{"formula": "SnO2", "sg": "Pnma", "xc": "DFT-r2SCAN", "ρ_calc [g cm⁻³]": 7.144, "mean NN distance [Å]": 2.098, "cell parameter a [Å]": 7.808, "b-axis length [Å]": 3.339, "c-axis lattice parameter [Å]": 5.376, "mean interatomic distance between tin and its 7 nearest neighbouring atoms [Å]": 2.146, "measured": "SnO2 (cassiterite, P42/mnm): density = 6.8 g/cm³ (natural mineral, specific gravity)"}
{"formula": "orthorhombic Al3Tl6Ag2MgCa3", "sg": "F222, No. 22", "xc": "DFT-r2SCAN", "ΔH_f [eV/atom]": -0.1}
{"formula": "trigonal Hf4S5Se3", "sg": "P3m1, No. 156", "case": "neutral vacancy on the selenium sublattice (site 1 of 3), 36-atom simulation cell", "xc": "DFT (LDA)", "cell spin magnetic moment [Bohr magnetons]": 0.000, "largest single-site spin moment (m_max) [Bohr magnetons]": 0.000}
{"formula": "double perovskite TaAlSr2O6", "case": "substitutional tellurium on the tantalum site, substitution level 1/4", "xc": "DFT-r2SCAN", "cell spin magnetic moment [Bohr magnetons]": 0.999, "largest single-site spin moment (m_max) [Bohr magnetons]": 0.245}